We ran r²SCAN on Cs2Ge11 (cesium germanide) (Ama2, No. 40) (spin polarisation off) and found that its mean atomic volume is 24.8 Å^3/atom.
We ran r²SCAN on Nb5Co4CuAl2Ge3 (I-4m2, No. 119) and found that its shear modulus μ is 97 GPa and its E-modulus is 247 GPa.